Simulation summary

Calculations on RhTa5 (Cmmm) (compare: structure) with BEEF-vdW yield an energy of formation ΔE_f at the BEEF-vdW level of -0.199 eV atom⁻¹, a formation energy uncertainty from the BEEF-vdW ensemble of 0.033 eV atom⁻¹, a standard deviation σ of ΔE vs. the lower-energy crystal structure in the trial report of 25 meV/atom and a proportion of the ensemble in which it is energetically favoured over the lower-lying structure from its trial report of 14 %.

With BEEF-vdW, we obtain for orthorhombic P2W (compare: structure) an energy of formation ΔE_f at the BEEF-vdW level of -0.347 eV atom⁻¹, a formation energy uncertainty from the BEEF-vdW ensemble of 0.154 eV atom⁻¹, a standard deviation σ of ΔE vs. the lower-energy crystal structure in the trial report of 76 meV/atom and a proportion of the ensemble in which it is energetically favoured over the lower-lying structure from its trial report of 54 %.

With BEEF-vdW, we obtain for HfZr5N3 (Cmmm) (compare: elements) an energy of formation ΔE_f at the BEEF-vdW level of -1.181 eV atom⁻¹ and a formation energy uncertainty from the BEEF-vdW ensemble of 0.145 eV atom⁻¹.

Calculations on Os2Al3 (I4/mmm) (compare: mixture) with BEEF-vdW yield an energy of formation ΔE_f at the BEEF-vdW level of -0.492 eV atom⁻¹, a formation energy uncertainty from the BEEF-vdW ensemble of 0.090 eV atom⁻¹, an ensemble spread of the energy of decomposition into competing phases of 23 meV/atom and a fraction of the ensemble in which it is lower in energy than the mixture of competing phases of 27 %.

Calculations on AsCuHfSi (P4/nmm) (compare: mixture) with BEEF-vdW yield an energy of formation ΔE_f at the BEEF-vdW level of -0.488 eV atom⁻¹, a formation energy uncertainty from the BEEF-vdW ensemble of 0.130 eV atom⁻¹, an ensemble spread of the energy of decomposition into competing phases of 71 meV/atom and a fraction of the ensemble in which it is lower in energy than the mixture of competing phases of 58 %.

With BEEF-vdW, we obtain for AlLa2Zn5 (Cmcm) (compare: elements) an energy of formation ΔE_f at the BEEF-vdW level of -0.376 eV atom⁻¹ and a formation energy uncertainty from the BEEF-vdW ensemble of 0.048 eV atom⁻¹.

With BEEF-vdW, we obtain for orthorhombic CaO3Pb (compare: elements) an energy of formation ΔE_f at the BEEF-vdW level of -1.769 eV atom⁻¹ and a formation energy uncertainty from the BEEF-vdW ensemble of 0.252 eV atom⁻¹.

With BEEF-vdW, we obtain for BiS4Sc6 (Cmcm) (compare: mixture) an energy of formation ΔE_f at the BEEF-vdW level of -1.494 eV atom⁻¹, a formation energy uncertainty from the BEEF-vdW ensemble of 0.166 eV atom⁻¹, an ensemble spread of the energy of decomposition into competing phases of 9 meV/atom and a fraction of the ensemble in which it is lower in energy than the mixture of competing phases of 4 %.

Calculations on NiPdP (P-62m) (compare: mixture) with BEEF-vdW yield an energy of formation ΔE_f at the BEEF-vdW level of -0.418 eV atom⁻¹, a formation energy uncertainty from the BEEF-vdW ensemble of 0.135 eV atom⁻¹, an ensemble spread of the energy of decomposition into competing phases of 53 meV/atom and a fraction of the ensemble in which it is lower in energy than the mixture of competing phases of 29 %.

With BEEF-vdW, we obtain for Pt3Sb4Zr3 (I-43d) (compare: mixture) an energy of formation ΔE_f at the BEEF-vdW level of -0.727 eV atom⁻¹, a formation energy uncertainty from the BEEF-vdW ensemble of 0.215 eV atom⁻¹, an ensemble spread of the energy of decomposition into competing phases of 74 meV/atom and a fraction of the ensemble in which it is lower in energy than the mixture of competing phases of 27 %.

Calculations on Ga2LiZr (P4/mmm) (compare: mixture) with BEEF-vdW yield an energy of formation ΔE_f at the BEEF-vdW level of -0.457 eV atom⁻¹, a formation energy uncertainty from the BEEF-vdW ensemble of 0.070 eV atom⁻¹, an ensemble spread of the energy of decomposition into competing phases of 21 meV/atom and a fraction of the ensemble in which it is lower in energy than the mixture of competing phases of 30 %.

With BEEF-vdW, we obtain for Ga16Ir7Zr6 (Fm-3m) (compare: mixture) an energy of formation ΔE_f at the BEEF-vdW level of -0.561 eV atom⁻¹, a formation energy uncertainty from the BEEF-vdW ensemble of 0.109 eV atom⁻¹, an ensemble spread of the energy of decomposition into competing phases of 17 meV/atom and a fraction of the ensemble in which it is lower in energy than the mixture of competing phases of 0.00 %.

With BEEF-vdW, we obtain for Heusler Au2InSc (compare: mixture) an energy of formation ΔE_f at the BEEF-vdW level of -0.586 eV atom⁻¹, a formation energy uncertainty from the BEEF-vdW ensemble of 0.117 eV atom⁻¹, an ensemble spread of the energy of decomposition into competing phases of 28 meV/atom and a fraction of the ensemble in which it is lower in energy than the mixture of competing phases of 59 %.